DFT results

## HgGaSbTe (R3m, rhombohedral)
r²SCAN results
λ (r2SCAN, 0.05 holes/atom): 0.183
Allen–Dynes log-average phonon frequency (0.05 holes/atom, r2SCAN): 7.6 meV
anisotropic T$_c$ at a doping of 0.05 holes per atom (r2SCAN): 0.0 K
r2SCAN T$_c$ for p-type doping of 0.05 holes per atom: 0.0 K

## CaMg$_2$As$_2$ (P$\bar{3}$m1, trigonal)
r²SCAN results
λ (r2SCAN, 0.05 holes/atom): 0.151
Allen–Dynes log-average phonon frequency (0.05 holes/atom, r2SCAN): 18.2 meV
anisotropic T$_c$ at a doping of 0.05 holes per atom (r2SCAN): 0.0 K
r2SCAN T$_c$ for p-type doping of 0.05 holes per atom: 0.0 K

## TbCu₃S₃ (R3̄, No. 148)
r²SCAN results
λ (r2SCAN, 0.05 holes/atom): 0.15
Allen–Dynes log-average phonon frequency (0.05 holes/atom, r2SCAN): 13.9 meV
anisotropic T$_c$ at a doping of 0.05 holes per atom (r2SCAN): 0.0 K
r2SCAN T$_c$ for p-type doping of 0.05 holes per atom: 0.0 K

## TbScS$_3$ (Pnma, orthorhombic)
r²SCAN results
λ (r2SCAN, 0.05 holes/atom): 0.30
Allen–Dynes log-average phonon frequency (0.05 holes/atom, r2SCAN): 13.2 meV
anisotropic T$_c$ at a doping of 0.05 holes per atom (r2SCAN): 0.2 K
r2SCAN T$_c$ for p-type doping of 0.05 holes per atom: 0.0 K

## Ca3AsP2 (P-62m)
r²SCAN results
λ (r2SCAN, 0.05 holes/atom): 0.20
Allen–Dynes log-average phonon frequency (0.05 holes/atom, r2SCAN): 20.1 meV
anisotropic T$_c$ at a doping of 0.05 holes per atom (r2SCAN): 0.0 K
r2SCAN T$_c$ for p-type doping of 0.05 holes per atom: 0.0 K

## ordered Cd$_{0.75}$Zn$_{0.25}$Te (I$\bar{4}$2m, tetragonal)
r²SCAN results
λ (r2SCAN, 0.05 holes/atom): 0.175
Allen–Dynes log-average phonon frequency (0.05 holes/atom, r2SCAN): 6.8 meV
anisotropic T$_c$ at a doping of 0.05 holes per atom (r2SCAN): 0.0 K
r2SCAN T$_c$ for p-type doping of 0.05 holes per atom: 0.0 K

## Cu$_2$TiSe$_3$ (C2/m, monoclinic)
r²SCAN results
λ (r2SCAN, 0.05 holes/atom): 0.246
Allen–Dynes log-average phonon frequency (0.05 holes/atom, r2SCAN): 13.3 meV
anisotropic T$_c$ at a doping of 0.05 holes per atom (r2SCAN): 0.0 K
r2SCAN T$_c$ for p-type doping of 0.05 holes per atom: 0.0 K

## AlSb (F-43m)
r²SCAN results
λ (r2SCAN, 0.05 holes/atom): 0.254
Allen–Dynes log-average phonon frequency (0.05 holes/atom, r2SCAN): 16.5 meV
anisotropic T$_c$ at a doping of 0.05 holes per atom (r2SCAN): 0.0 K
r2SCAN T$_c$ for p-type doping of 0.05 holes per atom: 0.0 K